When a Cl interstitial defect (Clᵢ) in polar orthorhombic ZrO₂ (defect formation energy minimized over growth conditions) is calculated with r2SCAN with HSE06 band edges (remark: further charges may be stable), the defect formation energy at mid-gap is 4.94 eV.
We ran r2SCAN with HSE06 band edges on Cl replacing O (Cl_O) in CaAu₂O₄ in I4₁/a (assuming phase equilibrium with the bulk decomposition products) and found that its defect formation energy at mid-gap is 2.15 eV.